Calculated properties

formula, space group, system, method, result, measured
Ag, No. 225, "(111) slab, 14.0-Å-thick slab", SCC-DFTB (tight binding), specific surface energy 1.04 J/m^2, Ag (Fm-3m): mean surface energy = 1.13 J/m²
GeSiO4, C2221, "(110) surface, 5.1 Å film", HSE06@PBE, CBM depth below vacuum 3.85 eV, -